Computed values

According to the RPA on the volume (on r²SCAN's orbitals), YRh3 [P63/mmc] has a volume in the random-phase approximation of 17.05 Å³ per atom.
At the r²SCAN level, monoclinic Na2BeB2O5 [C2/c] shows a density ρ of 2.53 g/cm^3, a signed distance to the hull of all other phases (positive above) of -14 meV per atom and an E_coh of 5.81 eV/atom.